First-principles data

MgHfZn (space group P4/nmm), (100)-oriented surface, thickness t = 6.4 Å by PBEsol → work function 3.6 eV
Ti3C2O (space group C2/m), (010)-oriented surface, thickness t = 9.1 Å by BEEF-vdW → work function 3.5 eV
Ca2Pd2Cu (space group Immm), (100)-oriented surface, thickness t = 4.2 Å by HSE06 → work function 3.2 eV
antifluorite dicalcium stannide, (311)-oriented surface, thickness t = 11.3 Å by PBEsol+D3(BJ) → work function 2.6 eV
LaPtAuSi2, (100) film, about 11 Å thick (on the ordered crystal's own axes), with Cu for the outermost Au by HSE06 → work function 4.0 eV
ZnAl3, film, in (110) orientation,, ~8 Å thick ({100} of the parent cubic lattice), outermost Al replaced by In by r²SCAN → work function 3.9 eV
MgIr2O6 (space group P42/mnm), (001)-oriented surface, thickness t = 18.5 Å by HSE06 → work function 6.4 eV
V3Si2 (space group P4/mbm), (100)-oriented surface, thickness t = 12.6 Å by PBEsol → work function 4.5 eV
Sc5RuAu4 (space group P4/mmm), (101)-oriented surface, thickness t = 12.9 Å by r²SCAN → work function 3.6 eV
CrMn2Co (space group P4/mmm), (110)-oriented surface, thickness t = 4.0 Å by PBEsol+SOC (remark: doubtful) → work function 4.8 eV
ordered Hf0.5Zr2.5In2 (space group P4/mmm), (110)-oriented surface, thickness t = 4.4 Å by r²SCAN → work function 3.9 eV
CaZn (space group Pm-3m), (110)-oriented surface, thickness t = 15.3 Å by rev-vdW-DF2 → work function 3.3 eV
GdCd3 (space group P63/mmc), (10-10)-oriented surface, thickness t = 11.4 Å by HSEsol → work function 3.3 eV
ScHfIrCu (space group F-43m), (110)-oriented surface, thickness t = 11.4 Å by r2SCAN+D3(BJ) → work function 3.9 eV
Y5SbBi4 (space group I4/m), (110)-oriented surface, thickness t = 13.9 Å by WC → work function 4.0 eV
Ca2RhGeSn (space group C2/m), (010)-oriented surface, thickness t = 8.8 Å by PBEsol → work function 3.4 eV
HfSTe, Ti on the Hf site (12-fold site) in a sheet, on 1 of 12 sublattice sites by GAM → work function 4.9 eV
WMoGe2, (11-20) film, about 10 Å thick, with C for the outermost Ge by PBEsol → work function 4.0 eV
Hf2VS4Se2 (space group C2/m), two-dimensional structure, layer number N = 1 by rVV10 → work function 5.9 eV
MnFeNi2 (space group R3m), (11-20)-oriented surface, thickness t = 4.9 Å by r²SCAN (remark: doubtful) → work function 4.0 eV
Zr6VGa2, film, in (10-10) orientation,, slab thickness of about 13 Å, indexed in the ordered cell, Ga atoms nearest the surface replaced with In by r²SCAN → work function 3.9 eV
YZn2Ge2 (space group Cmcm), (001)-oriented surface, thickness t = 4.0 Å by HISS (remark: doubtful) → work function 4.5 eV
Hf3Zn2 (space group P4/mmm), (110)-oriented surface, thickness t = 6.8 Å by WC → work function 3.7 eV
Rh2Ga5 (space group C2/c), (001)-oriented surface, thickness t = 10.7 Å by HISS → work function 4.2 eV
In2TeS4 (space group I4/m), (100) surface, 3.6 Å film by HLE17 → work function 7.6 eV
InAlBSb3 (space group Imm2), (010)-oriented surface, thickness t = 8.3 Å by PBEsol → work function 4.5 eV
C11b Ti2Pd, (101)-oriented surface, thickness t = 8.8 Å by mBEEF → work function 3.3 eV
Ti4VN4 (space group I4/m), (001) surface, 8.4 Å film by r2SCAN+D3(BJ) → work function 3.1 eV
TaWMo2 (space group Immm), (010)-oriented surface, thickness t = 4.5 Å by PBEsol → work function 4.6 eV
MgScGa (space group P-62m), (10-10)-oriented surface, thickness t = 6.0 Å by SG4 → work function 3.1 eV
W2P3 (space group C2/m), (100)-oriented surface, thickness t = 10.4 Å by HSE12s → work function 5.6 eV
Ti3Cu2Ga (space group P4/mmm), (101) surface, 10.8 Å film by PBEsol → work function 4.1 eV